LC-ωPBE-D3(BJ)/SMD//B3LYP-D4 gives the aqueous cleavage of the Sc-O bond of ScCl2(H2O)-OSc(OH)2(H2O) (a cluster model of Sc2O3) by H2O2 (keeping its O-O bond) (3 further explicit waters, etchant at 1 mol/L, a path on which the metal first binds the new group) (remark: this method missed its lab check; the metal has fewer neighbors than in many solids, so may react far more easily than its film; the metal may hold too few waters; ωB97M-V's barriers on metals are below measured ones; forms with a further bridge, which can be much lower, were left out) a Gibbs free energy of activation ΔG‡ at 25 °C for the greatest climb from the reactants or any previously reached minimum of 49.8 kJ/mol and a lg(k/s⁻¹) per bond from Eyring theory at 25 °C and c(etchant) = 1 mol/L of 4.1.
ωB97M-V/SMD//B3LYP-D4 gives the hydrolysis of the Si–F bond in Si(SiH₃)₃–F (a cluster model of halogen-etched silicon) in aqueous solution (pure water, 6 explicit water molecules added, associative alternative to the lowest pathway identified) (remark: this method missed its lab check; rough, as a constrained structure stands in for a saddle) a Gibbs free energy of activation ΔG‡ at 25 °C for the greatest climb from the reactants or any previously reached minimum of 62.3 kJ/mol.
ωB97M-V/C-PCM//B3LYP-D4 gives the aqueous oxidation of the Al-As bond of Al(OH)2(H2O)-AsH2 (a cluster model of AlAs) by Br2 (3 further explicit waters, etchant at 1 mol/L, multistep oxidation) (remark: this method missed its lab check; rough, as its top isn't a saddle; the metal has fewer neighbors than in many solids, so may react far more easily than its film; the metal may hold too few waters; ωB97M-V's barriers on metals are below measured ones) a Gibbs free energy of activation ΔG‡ at 25 °C for the greatest climb from the reactants or any previously reached minimum of 15.0 kJ/mol and a lg(k/s⁻¹) per bond from Eyring theory at 25 °C and c(etchant) = 1 mol/L of 10.2.
ωB97M-V/SMD//B3LYP-D4 gives the aqueous cleavage of the Si-O bond of SiF3-OTi(OH)3 (a cluster model of a silicate of Ti) by H3PO4 (3 further explicit waters, etchant at 1 mol/L, associative path) (remark: this method missed its lab check; the vibrations don't confirm a saddle; the metal has fewer neighbors than in many solids, so may react far more easily than its film; the metal may hold too few waters; forms with a further bridge, which can be much lower, were left out) a Gibbs free energy of activation ΔG‡ at 25 °C for the greatest climb from the reactants or any previously reached minimum of 47.5 kJ/mol and a lg(k/s⁻¹) per bond from Eyring theory at 25 °C and c(etchant) = 1 mol/L of 4.5.